Computed values

DD-r²SCANH gives Rb2HfCl2I4 (C2/m) a theoretical minimum direct band gap of 4.490 eV.
HSE06 hybrid DFT gives GaBPSb (#24) a ρ of 5.143 g/cm³, an average nearest-neighbour interatomic distance of 2.189 Å, a cell length a of 5.320 Å, a unit cell dimension b of 5.409 Å, a lattice constant c of 10.47 Å and a ⟨d⟩ from the B site to its 4 NNs of 2.150 Å.
rMS-RPBEl predicts that TiSiO₄ (#65) has an E_form of -2.64 eV atom⁻¹.
DFT (PBEsol) predicts that Zn2SnO4 (I-42d) has a volume per atom of 12.5 Å3/atom.
HSE03 predicts that BAl₂P₃ (#71) has a volume per atom of 13.9 Å3/atom.
r2SCAN meta-GGA predicts that Mg₂AuAg (#225) (Fm-3m starting geometry) has an electrical resistivity at 300 K of 4.6 μΩ cm.
HSE06 hybrid DFT gives MgCdHg₂S₄ (#121) a theoretical energy gap of 1.69 eV.
r²SCAN+D4+SOC gives FrRbAg₂TeSe (#12) (remark: doubtful: it includes the strain energy of another functional's geometry) an E_form of -0.74 eV atom⁻¹.
r²SCAN+D3(BJ) gives K₄Se₃S (#156) a mean clamped-ion dielectric constant of 3.627 and a long-wavelength index of refraction (isotropic average) of 1.905.
DFT-LDA gives K₃RbBeP₂ (#160) an electron effective mass of 0.29 mₑ.
DFT (PBEsol) gives MgPb₄S₅ (#160) (remark: without LO-TO splitting) a highest Γ-point phonon frequency of 345 cm-1.
r2SCAN meta-GGA gives Li₃SbS₄ (#121) a maximum zone-centre phonon frequency ω_max of the modelled cell of 380.0 cm-1.